Calculated properties

## SrLaMnTaO6 (P2_1, No. 4)
r2SCAN results
total magnetic moment per atom: 0.00 μB/atom

## Mg4Pt2GaSi (P-6m2)
r²SCAN+rVV10 results
total magnetic moment per atom: 0.00 μB/atom

## Nb2C (Pnma, No. 62)
r2SCAN results
total magnetic moment per atom: 0.00 μB/atom

## Sr2ReN3 (C2/c, No. 15)
r2SCAN results
total magnetic moment per atom: 0.00 μB/atom

## Ba4Pd3 (C2/m, No. 12)
r2SCAN results
remark: the magnetic order is undecided
total magnetic moment per atom: 0.04 μB/atom

## Ag7NiSb8S8 (P1, No. 1)
r²SCAN+rVV10 results
total magnetic moment per atom: 0.00 μB/atom

## GeAsTe3 (R-3, No. 148)
r²SCAN+rVV10 results
total magnetic moment per atom: 0.00 μB/atom

## CaCoTi(PO4)3 (R3c, No. 161)
r²SCAN+U results
total magnetic moment per atom: 0.00 μB/atom

## Gd2NCl2 (P-3m1, No. 164)
r²SCAN+rVV10 results
remark: the magnetic order is undecided
total magnetic moment per atom: 2.91 μB/atom

## YAlC (P4/nmm, No. 129)
r2SCAN results
total magnetic moment per atom: 0.00 μB/atom

## A15 W
r2SCAN results
total magnetic moment per atom: 0.00 μB/atom

## MoCrP2 (P6_3/mmc, No. 194)
r2SCAN results
total magnetic moment per atom: 0.00 μB/atom

## C6H5ON2Cl (P2_1/c, No. 14)
r²SCAN+rVV10 results
total magnetic moment per atom: 0.00 μB/atom

## ZrNbN2 (R-3m, No. 166)
r2SCAN results
total magnetic moment per atom: 0.00 μB/atom

## ordered Zr0.5Ti0.5N (P4/mmm, No. 123)
r2SCAN results
total magnetic moment per atom: 0.00 μB/atom

## La2O2Te (I4/mmm, No. 139)
r2SCAN results
total magnetic moment per atom: 0.00 μB/atom

## CoNi6Cu (R-3m, No. 166)
r2SCAN results
remark: the magnetic order is undecided
total magnetic moment per atom: 0.75 μB/atom

## CaBi2O4 (C2/m, No. 12)
r2SCAN results
total magnetic moment per atom: 0.00 μB/atom

## LaLuO2 (R-3m, No. 166)
r2SCAN results
total magnetic moment per atom: 0.00 μB/atom

## NiRh8 (I4/mmm, No. 139)
r2SCAN results
total magnetic moment per atom: 0.00 μB/atom

## PbLa3I3 (I4_132, No. 214)
r²SCAN+rVV10 results
total magnetic moment per atom: 0.00 μB/atom

## La4RuSi5O18 (P1)
r2SCAN results
total magnetic moment per atom: 0.00 μB/atom

## K3GaSe3 (P2_1/c, No. 14)
r2SCAN results
total magnetic moment per atom: 0.00 μB/atom

## Y2SiS (I4_1/amd, No. 141)
r2SCAN results
total magnetic moment per atom: 0.00 μB/atom

## SrFeTeO6 (C2)
r²SCAN+rVV10 results
total magnetic moment per atom: 0.00 μB/atom

## LaZr2N2 (Immm, No. 71)
r2SCAN results
total magnetic moment per atom: 0.00 μB/atom

## Mg8Sn (I4/mmm)
r2SCAN results
total magnetic moment per atom: 0.00 μB/atom

## ordered NbW0.5Mo0.5 (Immm, No. 71)
r2SCAN results
total magnetic moment per atom: 0.00 μB/atom

## BiScO4 (P2/c, No. 13)
HSE06+D3 results
total magnetic moment per atom: 0.00 μB/atom

## Li2Mn5Si5O16 (P1, No. 1)
r²SCAN+U results
remark: the magnetic order is undecided
total magnetic moment per atom: 0.18 μB/atom

## RhAuBe2 (Fm-3m, No. 225)
r2SCAN results
total magnetic moment per atom: 0.00 μB/atom

## Cu16Mg8Ge7IrTe32 (C2, No. 5)
r²SCAN+rVV10 results
total magnetic moment per atom: 0.00 μB/atom